Simulation summary

SiMe3Cl adsorbed on bare zinc-blende ZnS(110), coverage 0.82 per nm², intact by r2SCAN+rVV10 → net Bader charge on the adsorbate 0.05 e, vacuum level shift on adsorption -0.93 eV
amorphous Ga2O3, O atom (neighbours Ga at 1.77 Å (which has 4 O), Ga at 1.90 Å (5 O), Ga at 1.97 Å (6 O); 2.58 Å from the defect) at interstitial H (charge -1; as H on metal; nearest metals Ga at 1.6 Å, Ga at 2.0 Å, Ga at 3.1 Å, Ga at 3.6 Å and Ga at 3.6 Å) by r2SCAN ΔSCF (remark: not checked against measurements; a learned potential made the glass; usually not the lowest form at this charge; without the cell's charged background, about 0.2 eV higher per unit of positive charge) → core-level O 1s binding-energy shift (relative to its element's mean in the defect-free film) -0.56 eV